Calculated properties

r2SCAN+rVV10 predicts that PdBi2O4 [P4mm, #99] has a net spin moment of 0.00 μB per atom. DFT-PBEsol gives MnCaN2 [I-42d, #122] a V/N of 12.1 Å3/atom.